First-principles data

At the PW91 level, the (0001) facet of beta-trisilicon tetranitride (7.3 Å thick) shows an electron affinity of 4.00 eV. When Si3N4 (amorphous) is measured, the electron affinity is 2.1 eV.
According to DFT-PBEsol, the (11-20) facet of O3-sodium cobalt oxide (8.7 Å thick) has an electron work function of 3.27 eV.
According to MACE-MPA-0 (machine-learned potential), Sc(Ga) in 2H-gallium monoarsenide (on 1 of 24 sublattice sites) has an energy of substitution of -0.52 eV.
At the DFT-PBEsol level, the (0 0 1) facet of cubic titanium [Fm-3m] (14.2 Å thick) shows a surface energy σ of 1.78 J m⁻². Measurements on Ti (phase not stated) find a mean surface energy of 1.69 J/m² (solid-vapor, at the melting point).
At the rev-vdW-DF2 level, monoclinic Sb3GaSeS3Te2 [Cm] (remark: doubtful: the gap is so narrow that the bands may be inverted) shows an electron band mass of 0.23 m0.
At the DFT-PBE level, the (10-10) facet of wurtzite indium monophosphide [P6_3mc] (3.6 Å thick) shows a mean distance to the closest neighbouring atom of 2.521 Å, a slab thickness between the outermost nuclei of 1.854 Å and a minimum distance between any two atoms of 2.521 Å.
According to DFT-PBE, C(N) in orthorhombic NaH2N [Fddd] (on 1 of 8 sublattice sites) has an a-axis lattice constant of 8.526 Å, a b lattice parameter of 8.773 Å, a c of 11.03 Å, an average distance from the impurity site to the 2 nearest atoms of 1.120 Å and a relative variation of the volume per atom of 1.870 %.
At the DFT-PBE level, the (11-20) facet of trigonal TiMoC [P3m1] (6.0 Å thick) shows a surface energy σ of 3.02 J m⁻².
At the DFT-PBEsol level, neutral V(Ni) in tetragonal CoNiSi4 [P4/mmm] (24-atom simulation cell, -2% equibiaxial strain parallel to (001)) shows a density of states within about 0.4 eV of the Fermi energy of 0.242 states/eV per atom.
According to DFT (LDA), Ru2Al3 [I4/mmm] has a density of states within about 0.4 eV of the Fermi energy of 0.321 states/eV per atom.
According to DFT-PBEsol, the (11-20) surface of AgInSn [P3m1] (8.5 Å film) has an electron work function of 4.09 eV.
According to DFT-r2SCAN, the (0 1 0) facet of orthorhombic Zr2Ti2CrN5 [Immm] (6.5 Å thick) (remark: doubtful: it includes the strain energy of another functional's geometry) has a surface energy σ of 1.39 J m⁻².
At the DFT-PBE level, the (11-20) facet of rhombohedral copper chromium disulfide [R3m] (5.2 Å thick) shows an electron work function of 4.89 eV.
According to DFT-PBEsol, the (0 1 0) facet of orthorhombic ordered Hf0.5Zr0.5C [Pmmn] (7.0 Å thick) has an electron work function of 3.96 eV.
According to DFT-PBEsol, the (0 0 1) facet of cubic indium monoarsenide [Pa-3] (11.3 Å thick) (remark: doubtful: it includes the strain energy of another functional's geometry) has a surface energy σ of 0.44 J m⁻². In experiments on InAs (F-43m), the surface energy is 0.43 J/m² (single crystal, (110) face, indentation).
According to MACE-MPA-0 (machine-learned potential), monoclinic Zr2O2STe [P2_1] has a minimum optical phonon frequency ω_min at the Γ point (imaginary modes negative) of 101.7 cm^-1.
At the TPSS level, a neutral Se vacancy (site 3 of 5) in Nb2W2Se5Te3 [P3m1] (36-atom cell) shows a density of states within about 0.4 eV of the Fermi energy of 0.455 states/eV per atom.
At the rSCAN level, the (11-20) facet of rhombohedral copper gallium ditelluride [R-3m] (6.0 Å thick) (remark: doubtful: it includes the strain energy of another functional's geometry) shows a surface energy σ of 0.45 J m⁻².
At the DFT-HSE06 level, neutral V(Tl) in a sheet of dithallium oxide (periodic cell with 36 atoms) (remark: doubtful) shows an electron work function of 5.04 eV.
According to PBE+D3(BJ), a 2D form of Bi2Te3-type indium sesquitelluride [R-3m] (1-layer-thick film) has a cleaving energy of 0.53 J m⁻².
According to DFT (LDA), the (0 1 0) facet of orthorhombic ordered Hg0.4Zn0.6S0.8Se0.2 [Imm2] (7.9 Å thick) has a surface energy σ of 0.48 J m⁻².
According to DFT-PBE, a 2D form of chromium(III) oxide chloride has an electron affinity of 4.49 eV.
At the DFT-PBE level, Zr(Sc) in C15 ScIr2 [Fd-3m] (on 1 of 8 sublattice sites) shows an energy of substitution of 0.09 eV.
At the DFT-PBEsol level, the (0 0 1) facet of K2NiF4-type Sr2CrO4 (12.7 Å thick) shows a density of states within about 0.2 eV of the Fermi energy of 0.419 states/eV per atom, a spin polarisation of the electronic states near the Fermi level of 95.91 % and a highest spin moment of any atom of 1.764 μ_B.